First-principles data

amorphous InGaZnO4 of low density (4.75 g/cm³), O atom (bonded to 1 In, 1 Ga and 1 Zn at 1.86 to 2.21 Å), defect-free, quenched sample 8 by DFT (r2SCAN) (remark: such values missed their lab check; a learned potential made the glass) => ¹⁷O C_Q 5.86 MHz, EFG tensor asymmetry 0.79